Simulation summary

H3O⁺-mediated Si–N bond hydrolysis in SiF3–NHCH3 (SiCN cluster model) in aqueous solution, 3 further explicit waters, etchant at 1 mol/L, associative path by B3LYP-D4/C-PCM (remark: this method missed its lab check; probably too high, as the hydronium must stay beside the bond; ωB97M-V's Si-N barriers are far below those from measured etch rates) -> Gibbs free energy at 25 °C of the upper point relative to the lower point (points taken from the ωB97M-V barrier) 59.3 kJ/mol
aqueous Hf–N bond cleavage by HF and H3O⁺ in the HfF3-NH2 cluster model of an oxidized hafnium nitride surface, 3 further explicit waters, etchant at 1 mol/L, its parts already together, a path on which the metal first binds the new group by B3LYP-D4/C-PCM (remark: this method missed its lab check; the metal has fewer neighbors than in many solids, so may react far more easily than its film; the metal may hold too few waters; ωB97M-V's barriers on metals are below measured ones) -> Gibbs free energy at 25 °C of the upper point relative to the lower point (points taken from the ωB97M-V barrier) 62.2 kJ/mol
the aqueous cleavage of the Ge-O bond of Ge(GeH3)2(OH)-OGeH3 (a cluster model of germanium's native oxide) by acid hydrolysis with H3O⁺, 3 further explicit waters, etchant at 1 mol/L, associative path by B3LYP-D4/C-PCM (remark: this method missed its lab check) -> Gibbs free energy at 25 °C of the upper point relative to the lower point (points taken from the ωB97M-V barrier) 27.4 kJ/mol
Si-Si bond cleavage in SiH(SiH3)2-SiH3 (a cluster model of silicon) by OH⁻ in aqueous solution, 1 further explicit water, etchant at 1 mol/L, associative path by B3LYP-D4/C-PCM (remark: this method missed its lab check; with so few waters the barrier may be far off) -> Gibbs free energy at 25 °C of the upper point relative to the lower point (points taken from the ωB97M-V barrier) 45.1 kJ/mol
the aqueous oxidation of the Si-Ge bond of SiH2(GeH3)-GeH3 (a cluster model of SiGe) by H2O2, no further explicit waters, etchant at 1 mol/L, one-step oxidation by B3LYP-D4/C-PCM (remark: this method missed its lab check; ωB97M-V's barriers for Ge and SiGe are far above those from measured etch rates) -> Gibbs free energy at 25 °C of the upper point relative to the lower point (points taken from the ωB97M-V barrier) 170.4 kJ/mol
Ge-O bond breaking by HF2⁻(aq) in GeO2 modeled as a Ge(OH)3-OGe(OH)3 cluster, 1 further explicit water, etchant at 1 mol/L, associative path by B3LYP-D4/C-PCM (remark: this method missed its lab check; with so few waters the barrier may be far off) -> Gibbs free energy at 25 °C of the upper point relative to the lower point (points taken from the ωB97M-V barrier) 31.2 kJ/mol
hydrolysis of the Ta–O bond in the Ta2O5 cluster model TaO(OH)2-OTaO(OH)2 by H2O in aqueous solution, 1 further explicit water, in pure water, hydrolysis by B3LYP-D4/C-PCM (remark: this method missed its lab check; rough, as its top isn't a saddle; the metal has fewer neighbors than in many solids, so may react far more easily than its film; the metal may hold too few waters; ωB97M-V's barriers on metals are below measured ones; forms with a further bridge, which can be much lower, were left out) -> Gibbs free energy at 25 °C of the upper point relative to the lower point (points taken from the ωB97M-V barrier) 43.4 kJ/mol
Ge-O bond-breaking reaction in aqueous etching of Ge silicate by the F⁻ ion (cluster model GeF3-OSi(OH)3), 3 further explicit waters, etchant at 1 mol/L, associative path by B3LYP-D4/C-PCM (remark: this method missed its lab check) -> Gibbs free energy at 25 °C of the upper point relative to the lower point (points taken from the ωB97M-V barrier) 40.1 kJ/mol
the aqueous cleavage of the Si-C bond of Si(OH)F2-CH2SiH3 (a cluster model of SiC or SiCO) by water (helped by NH3), 3 further explicit waters, etchant at 1 mol/L, associative path by B3LYP-D4/C-PCM (remark: this method missed its lab check) -> Gibbs free energy at 25 °C of the upper point relative to the lower point (points taken from the ωB97M-V barrier) 143.6 kJ/mol
reaction in which HF2⁻, accompanied by NH4⁺, splits the Si–N bond of the silicon nitride model fragment Si(NH2)(OH)2-NH2 in an aqueous medium, 3 further explicit waters, etchant at 1 mol/L, its parts already together, associative path by B3LYP-D4/C-PCM (remark: this method missed its lab check; ωB97M-V's Si-N barriers are far below those from measured etch rates) -> Gibbs free energy at 25 °C of the upper point relative to the lower point (points taken from the ωB97M-V barrier) 17.8 kJ/mol
the aqueous cleavage of the Sn-O bond of Sn(OH)-OSnOH (a cluster model of SnO) by F⁻, 3 further explicit waters, etchant at 1 mol/L, a path on which the metal first binds the new group by B3LYP-D4/C-PCM (remark: this method missed its lab check; the metal has fewer neighbors than in many solids, so may react far more easily than its film; the metal may hold too few waters; ωB97M-V's barriers on metals are below measured ones; forms with a further bridge, which can be much lower, were left out) -> Gibbs free energy at 25 °C of the upper point relative to the lower point (points taken from the ωB97M-V barrier) 33.7 kJ/mol
the aqueous cleavage of the Ge-Ge bond of Ge(OH)F2-GeH3 (a cluster model of germanium) by HF, 3 further explicit waters, etchant at 1 mol/L, associative path by B3LYP-D4/C-PCM (remark: this method missed its lab check; ωB97M-V's barriers for Ge and SiGe are far above those from measured etch rates) -> Gibbs free energy at 25 °C of the upper point relative to the lower point (points taken from the ωB97M-V barrier) 208.8 kJ/mol
H3PO4 attack on a SiF3-NHSi(CH3)3 cluster representing SiCN with Si–N bond rupture in aqueous medium, 3 further explicit waters, etchant at 1 mol/L, associative path by B3LYP-D4/C-PCM (remark: this method missed its lab check; rough, as its top isn't a saddle; ωB97M-V's Si-N barriers are far below those from measured etch rates) -> Gibbs free energy at 25 °C of the upper point relative to the lower point (points taken from the ωB97M-V barrier) 73.1 kJ/mol
acid hydrolysis of the Zr–N bond by aqueous H3O⁺ in the ZrF3-NH2 cluster model of an oxidized zirconium nitride surface, 3 further explicit waters, etchant at 1 mol/L, hydrolysis by B3LYP-D4/C-PCM (remark: this method missed its lab check; the metal has fewer neighbors than in many solids, so may react far more easily than its film; the metal may hold too few waters; ωB97M-V's barriers on metals are below measured ones) -> Gibbs free energy at 25 °C of the upper point relative to the lower point (points taken from the ωB97M-V barrier) 56.0 kJ/mol
the aqueous oxidation of the Si-B bond of Si(OH)3-BH3⁻ (a cluster model of boron-doped silicon) by HO2⁻, 3 further explicit waters, etchant at 1 mol/L, one-step oxidation by B3LYP-D4/C-PCM (remark: this method missed its lab check; continuum solvation is poor at so high a charge) -> Gibbs free energy at 25 °C of the upper point relative to the lower point (points taken from the ωB97M-V barrier) 77.9 kJ/mol
GeH(SiH3)2-H + H2SO5 reaction (aqueous Ge-H oxidation, cluster model of SiGe), 3 further explicit waters, etchant at 1 mol/L, its parts already together, one-step oxidation by B3LYP-D4/C-PCM (remark: this method missed its lab check; B3LYP-D4 and ωB97M-V disagree, so the saddle may be misplaced; ωB97M-V's barriers for Ge and SiGe are far above those from measured etch rates) -> Gibbs free energy at 25 °C of the upper point relative to the lower point (points taken from the ωB97M-V barrier) 92.5 kJ/mol